First-principles data

r²SCAN run on TiAu2 (space group P4/nmm) finished: bulk resistivity × MFP, c direction = 32.58 10⁻¹⁶ Ω m²
GGA-PBEsol run on Nb4TiMo (space group P-3m1) finished: bulk resistivity × MFP, c direction = 5.674 10⁻¹⁶ Ω m²
GGA-PBEsol run on Ca2PtAuN (space group P4/mmm), on the lattice of Ca2NiAuN finished: bulk resistivity × MFP, c direction = 8.695 10⁻¹⁶ Ω m²
r²SCAN run on CaZn2Al2 (space group P4/mmm) finished: bulk resistivity × MFP, c direction = 17.86 10⁻¹⁶ Ω m²
r²SCAN run on Lu3Sb2S (space group P-3m1), on the lattice of Sc3Sb2S finished: bulk resistivity × MFP, c direction = 48.27 10⁻¹⁶ Ω m²
GGA-PBEsol run on LaCu2GaGe (space group I4mm), on the lattice of LaRh2GaGe finished: bulk resistivity × MFP, c direction = 11.29 10⁻¹⁶ Ω m²
GGA-PBEsol run on Ca3Cd2Al (space group P4/mmm), on the lattice of Ca3Mg2Al finished: bulk resistivity × MFP, c direction = 12.73 10⁻¹⁶ Ω m²
GGA-PBEsol run on SrNiGaGe2 (space group I4mm), on the lattice of SrNiSnGe2 finished: bulk resistivity × MFP, c direction = 16.69 10⁻¹⁶ Ω m²
r²SCAN run on Y3ZnCu2 (space group P4/mmm) finished: bulk resistivity × MFP, c direction = 16.02 10⁻¹⁶ Ω m²
r²SCAN run on BaAu2Ga (space group R-3m), on the lattice of BaCu2Ga finished: bulk resistivity × MFP, c direction = 35.84 10⁻¹⁶ Ω m²
r²SCAN run on NiAu3 (space group P4/mmm) finished: bulk resistivity × MFP, c direction = 10.16 10⁻¹⁶ Ω m²
GGA-PBEsol run on BaZnSnSi2 (space group I-4m2), on the lattice of BaZnAlSi2 finished: bulk resistivity × MFP, c direction = 8.715 10⁻¹⁶ Ω m²